DFT results

[HSE] LiY5Se8 (space group F-43m, No. 216): theoretical energy gap = 2.78 eV